First-principles data

compound; symmetry; method; theoretical smallest valence-to-conduction band separation at the same k-point [eV]; theoretical band gap with SOC [eV]
monoclinic tin sulfide Sn₅S₆; C2/m; HSE06; 0.98; 0.72